Calculations on Cu$_2$Ti$_3$O$_8$ in C2/m, no. 12 with r2SCAN+U yield a maximum local moment m$_{max}$ of 0.71 μB, a μ_0M_s of 0.00 T and an energy advantage of parallel spin alignment over the best alternative arrangement of -5 meV per magnetic atom.